Computed values

We ran LC-ωPBE-D3(BJ)/SMD//B3LYP-D4 on the aqueous cleavage of the Si-O bond of Si(NH2)2(OH)-OSiH3 (a cluster model of silicon oxynitride) by water (helped by H3PO4) (3 further explicit waters, etchant at 1 mol/L, associative path) (remark: this method missed its lab check; probably overstates the barrier, as another protonated group would leave first) and found that its Gibbs energy barrier at 25 °C (largest rise from the reactants or any minimum reached first) is 58.4 kJ/mol and its log10 of the Eyring rate per bond in s⁻¹ (25 °C, 1 mol/L of etchant) is 2.6.

When the aqueous cleavage of the Si-H bond of Si(OSiH3)(SiH3)(OH)-H (a cluster model of silicon with oxygen) by OH⁻ (3 further explicit waters, etchant at 1 mol/L, an alternative to the lowest path found, associative path) is calculated with DLPNO-CCSD(T)/CBS//B3LYP-D4 plus ωB97M-V/SMD solvation (remark: this method missed its lab check), the Gibbs energy barrier at 25 °C (largest rise from the reactants or any minimum reached first) is 54.4 kJ/mol.

We ran r2SCAN-D4/SMD//B3LYP-D4 on the aqueous cleavage of the Si-O bond of Si(OH)3-OH by OH⁻ (3 further explicit waters, etchant at 1 mol/L, associative path) (remark: this method missed its lab check) and found that its Gibbs energy barrier at 25 °C (largest rise from the reactants or any minimum reached first) is 51.3 kJ/mol and its log10 of the Eyring rate per bond in s⁻¹ (25 °C, 1 mol/L of etchant) is 3.8.

We ran LC-ωPBE-D3(BJ)/SMD//B3LYP-D4 on Si–Si bond cleavage in SiH(SiH3)(OH)-SiH3 (a cluster model of silicon) via acid hydrolysis with aqueous H3O⁺ (3 further explicit waters, etchant at 1 mol/L, associative path) (remark: this method missed its lab check; probably too high, as the hydronium must stay beside the bond) and found that its Gibbs energy barrier at 25 °C (largest rise from the reactants or any minimum reached first) is 167.8 kJ/mol and its log10 of the Eyring rate per bond in s⁻¹ (25 °C, 1 mol/L of etchant) is -16.6.

We ran ωB97M-V/SMD//B3LYP-D4 on the hydrolysis of the Si–O bond of Si(OH)F2-OH in aqueous solution (3 further explicit waters, in pure water, associative path) (remark: this method missed its lab check; a lower path may exist) and found that its Gibbs energy barrier at 25 °C (largest rise from the reactants or any minimum reached first) is 68.8 kJ/mol and its log10 of the Eyring rate per bond in s⁻¹ (25 °C, in pure water) is 0.7.

We ran PBE0-D3(BJ)/SMD//B3LYP-D4 on the aqueous cleavage of the Si-C bond of Si(OH)F2-CH3 (a cluster model of a low-k organosilicate) by OH⁻ (3 further explicit waters, etchant at 1 mol/L, associative path) (remark: this method missed its lab check) and found that its Gibbs energy barrier at 25 °C (largest rise from the reactants or any minimum reached first) is 143.2 kJ/mol and its log10 of the Eyring rate per bond in s⁻¹ (25 °C, 1 mol/L of etchant) is -12.3.

We ran PBE0-D3(BJ)/SMD//B3LYP-D4 on Si(CH3)(OH)2–NHSiH3 + H2O (aqueous Si–N cleavage assisted by H3PO4, SiCN cluster model) (3 further explicit waters, etchant at 1 mol/L, associative path) (remark: this method missed its lab check; ωB97M-V's Si-N barriers are far below those from measured etch rates) and found that its Gibbs energy barrier at 25 °C (largest rise from the reactants or any minimum reached first) is 44.5 kJ/mol and its log10 of the Eyring rate per bond in s⁻¹ (25 °C, 1 mol/L of etchant) is 5.0.

When the Ga(OH)2(H2O)-OIn(OH)2(H2O) + H3PO4 reaction in water (Ga-O cleavage, cluster model of In, Ga, Zn or Sn oxide, e.g. IGZO, ITO) (3 further explicit waters, etchant at 1 mol/L, a path on which the metal first binds the new group) is calculated with ωB97M-V/SMD//B3LYP-D4 (remark: this method missed its lab check; the metal has fewer neighbors than in many solids, so may react far more easily than its film; the metal may hold too few waters; ωB97M-V's barriers on metals are below measured ones; forms with a further bridge, which can be much lower, were left out), the Gibbs energy barrier at 25 °C (largest rise from the reactants or any minimum reached first) is 47.9 kJ/mol and the log10 of the Eyring rate per bond in s⁻¹ (25 °C, 1 mol/L of etchant) is 4.4.

When the aqueous cleavage of the Si-O bond of Si(CH2Cl)(OH)2-OSiH3 (a cluster model of a low-k film or a silane's monolayer) by water (3 further explicit waters, in pure water, associative path) is calculated with PBE0-D3(BJ)/SMD//B3LYP-D4 (remark: this method missed its lab check), the Gibbs energy barrier at 25 °C (largest rise from the reactants or any minimum reached first) is 85.7 kJ/mol and the log10 of the Eyring rate per bond in s⁻¹ (25 °C, in pure water) is -2.2.

When the aqueous cleavage of the B-N bond of B(OH)2-NHBH2 (a cluster model of boron nitride) by OH⁻ (3 further explicit waters, etchant at 1 mol/L, associative path) is calculated with ωB97M-V/SMD//B3LYP-D4 (remark: this method missed its lab check), the Gibbs energy barrier at 25 °C (largest rise from the reactants or any minimum reached first) is 82.0 kJ/mol, the log10 of the Eyring rate per bond in s⁻¹ (25 °C, 1 mol/L of etchant) is -1.6 and the log10 of the second-order Eyring rate constant per bond in L mol⁻¹ s⁻¹ (25 °C, dilute limit) is -0.5.

We ran ωB97M-V/C-PCM//B3LYP-D4 on Si–C bond cleavage in Si(OH)3-CH2SiH3 (SiC or SiCO cluster model) via acid hydrolysis with H3O⁺ in water (3 further explicit waters, etchant at 1 mol/L, an alternative to the lowest path found, direct path with no adduct) (remark: this method missed its lab check; probably too high, as the hydronium must stay beside the bond) and found that its Gibbs energy barrier at 25 °C (largest rise from the reactants or any minimum reached first) is 160.1 kJ/mol.

We ran PBE0-D3(BJ)/SMD//B3LYP-D4 on neutral Si–O bond hydrolysis in Si(OSiH3)(OH)F–OSiH3 (SiO2 cluster model) in water (3 further explicit waters, in pure water, associative path) (remark: this method missed its lab check) and found that its Gibbs energy barrier at 25 °C (largest rise from the reactants or any minimum reached first) is 55.7 kJ/mol and its log10 of the Eyring rate per bond in s⁻¹ (25 °C, in pure water) is 3.0.